Calculated properties

BaRh2Sn [P63/mmc], -3% biaxial strain in the (10-10) plane | r²SCAN | mean atomic volume 24.3 A^3/atom
HfSbTe$_4$ [C2/m], C2/m ordered phase, 67% dissimilar pairs | LDA | DOS near E$_F$ (about ±0.4 eV) 0.479 states/eV per atom
FeCo$_3$Si$_2$ [C2/m] | LDA | magnetic moment 0.60 μ_B/atom
NpNi$_2$Si$_2$ [I4/mmm], +0.75% (110) biaxial strain | GGA-PBEsol | mean atomic volume 14.5 A^3/atom
Zr5BSn3 [P63/mcm], -1% uniaxial strain along [1-100] | r²SCAN | a-axis lattice constant 8.494 angstrom | c lattice constant 5.843 angstrom | density ρ 7.441 g/cm^3 | nearest-neighbor distance averaged over all atoms 2.716 angstrom | shortest Sn–neighbor distance in the first coordination shell 2.941 angstrom | d$_{max}$ from Sn to its first coordination shell 3.712 angstrom
LaSc$_2$O$_4$ [Cmcm] | r²SCAN | a-axis lattice constant 3.218 angstrom | lattice constant b 10.46 angstrom | c lattice constant 10.58 angstrom | density ρ 5.457 g/cm^3 | nearest-neighbor distance averaged over all atoms 2.167 angstrom
SnAg2BeTe3S [#1] | MACE-MPA-0 (machine-learned potential) | mean atomic volume 28.3 A^3/atom
InAlTeSe$_2$ [Cm] | r²SCAN+D3(BJ) | E$_f$ -0.69 eV per atom